First-principles data

InRhF$_6$ (indium rhodium fluoride) in R$\bar{3}$, #148, Ni-for-Rh substitution (NiRh), substituted fraction x = 1/4 by MS2 (remark: doubtful) → total spin magnetic moment of the cell 3 μB
wolframite-type zinc tungstate, Ag-for-Zn substitution (AgZn), substituted fraction x = 1/4 by DFT-PBEsol (remark: doubtful: the moment doesn't fit the electron count, so bands are partly filled on this k-mesh) → total spin magnetic moment of the cell 0.718 μB, largest local spin magnetic moment μ$_{spin}$ 0.315 μB
Ca$_6$RuO$_8$ (calcium ruthenium oxide) in I4/mmm, #139, neutral Ru-on-Ca antisite (RuCa), 30-atom supercell by DFT-PBEsol → total spin magnetic moment of the cell 3.999 μB, largest local spin magnetic moment μ$_{spin}$ 1.115 μB
CeIrAlH$_2$ (cerium iridium aluminum hydride) in P6$_3$/mmc, #194, neutral C at an interstitial site ($\mathrm{C_{i}}$), 30-atom supercell by DFT-r2SCAN (remark: doubtful) → total spin magnetic moment of the cell 5.642 μB
α-cristobalite germanium dioxide in P4$_1$2$_1$2, #92, Br-for-O substitution (BrO), substituted fraction x = 1/16 by DFT-r2SCAN → total spin magnetic moment of the cell 1 μB, largest local spin magnetic moment μ$_{spin}$ 0.155 μB
TiI2O7 in Cmc21, N replacing O (site 1 of 4), 1/28 substitution by DFT-PBEsol → total spin magnetic moment of the cell 1 μB, largest local spin magnetic moment μ$_{spin}$ 0.560 μB
In$_3$AlO$_6$ (indium aluminum oxide) in P$\bar{6}$m2, #187, P-for-O substitution (PO) (next to 4 In), substituted fraction x = 1/18 by DFT-r2SCAN → total spin magnetic moment of the cell 1 μB, largest local spin magnetic moment μ$_{spin}$ 0.510 μB
CrFe$_4$Rh intermetallic in F$\bar{4}$3m, #216, Au-for-Rh substitution (AuRh), substituted fraction x = 1/4 by rMGGAC (remark: doubtful) → total spin magnetic moment of the cell 59.78 μB
UNa$_2$Te$_2$O$_{10}$ in C2/m, #12, neutral Na self-interstitial ($\mathrm{Na_{i}}$), 30-atom supercell by DFT-PBEsol (remark: doubtful) → total spin magnetic moment of the cell 0.297 μB, largest local spin magnetic moment μ$_{spin}$ 0.099 μB
Ti$_2$SnPtS$_8$ (titanium tin platinum sulfide) in P3m1, #156, neutral S vacancy (VS) (site 1 of 8), 36-atom supercell by DFT (LDA) (remark: doubtful: the moment doesn't fit the electron count, so bands are partly filled on this k-mesh) → total spin magnetic moment of the cell 1.674 μB, largest local spin magnetic moment μ$_{spin}$ 0.482 μB
silver tetracyanoborate (AgBC$_4$N$_4$) in P$\bar{4}$3m, #215, Cl-for-C substitution (ClC), 6.25% Cl doping by DFT (LDA) → total spin magnetic moment of the cell 1 μB, largest local spin magnetic moment μ$_{spin}$ 1.409 μB
InAl2NAs2 in I-4m2, neutral As vacancy, 30-atom cell by DFT-r2SCAN → total spin magnetic moment of the cell 1 μB, largest local spin magnetic moment μ$_{spin}$ 0.050 μB
Nb$_2$MnS$_4$Se$_2$ in P3m1, #156, Hf-for-Nb substitution (HfNb) (site 2 of 2), substituted fraction x = 1/8 by DFT-HSE06 (remark: not the ground state) → total spin magnetic moment of the cell 18.43 μB, largest local spin magnetic moment μ$_{spin}$ 3.814 μB
willemite-II silicon nitride in I$\bar{4}$3d, #220, neutral N vacancy (VN), 28-atom supercell by DFT-PBEsol → total spin magnetic moment of the cell 1 μB, largest local spin magnetic moment μ$_{spin}$ 0.098 μB
Sr$_2$Cs$_2$AsSb in P4mm, #99, neutral Cs vacancy (VCs) (14-fold site), 24-atom supercell by DFT-PBEsol (remark: doubtful: the moment doesn't fit the electron count, so bands are partly filled on this k-mesh) → total spin magnetic moment of the cell 0.748 μB, largest local spin magnetic moment μ$_{spin}$ 0.079 μB
α-molybdenum trioxide in Pnma, #62, Li-for-Mo substitution (LiMo), 25% Li doping by rVV10 → total spin magnetic moment of the cell 3 μB, largest local spin magnetic moment μ$_{spin}$ 0.768 μB
ilmenite-type lithium niobate, Co-for-Li substitution (CoLi), 25% Co doping by DFT-PBEsol → total spin magnetic moment of the cell 2 μB, largest local spin magnetic moment μ$_{spin}$ 1.929 μB
Li2MnTeO6 in C2, neutral Li vacancy (6-fold site), 30-atom cell by r²SCAN+rVV10 → total spin magnetic moment of the cell 8 μB, largest local spin magnetic moment μ$_{spin}$ 2.552 μB
orthorhombic magnesium silicon nitride in Pna2$_1$, #33, Sb-for-Mg substitution (SbMg), 6.25% Sb doping by DFT (LDA) → total spin magnetic moment of the cell 1 μB, largest local spin magnetic moment μ$_{spin}$ 0.719 μB
MgZrCo intermetallic in Cmcm, #63, neutral Zr vacancy (VZr), 36-atom supercell by DFT-HSE06 (remark: doubtful) → total spin magnetic moment of the cell 9.459 μB
disilicon dinitride oxide (Si$_2$N$_2$O) in Cmc2$_1$, #36, Cd-for-Si substitution (CdSi), substituted fraction x = 1/16 by DFT-PBEsol → total spin magnetic moment of the cell 1.965 μB, largest local spin magnetic moment μ$_{spin}$ 0.314 μB
fergusonite yttrium niobate in C2/c, #15, Co-for-Nb substitution (CoNb), substituted fraction x = 1/4 by r²SCAN+rVV10 → total spin magnetic moment of the cell 4 μB, largest local spin magnetic moment μ$_{spin}$ 2.484 μB
CrSi$_4$P$_4$ in P1, #1, Pb-for-P substitution (PbP) (site 1 of 4), substituted fraction x = 1/16 by DFT-HSE06 → total spin magnetic moment of the cell 9.087 μB, largest local spin magnetic moment μ$_{spin}$ 2.586 μB
Mg2C3 in Pnnm, Re substituting for Mg, 1 in 16 by DFT-PBEsol (remark: doubtful) → total spin magnetic moment of the cell 0.100 μB, largest local spin magnetic moment μ$_{spin}$ 0.029 μB